Simulation summary

K<sub>2</sub>Sb<sub>2</sub>B<sub>2</sub>O<sub>7</sub> in P-3m1, gap: HSE06, wavelength: 589, thickness: 500 by r2SCAN+rVV10 with independent particles and HSE06's gap, at 589 nm -> real part of the refractive index at 589 nm (provided the direct gap exceeds the photon energy) 2.00, birefringence Δn at 589 nm for a photon energy below the direct gap 0.202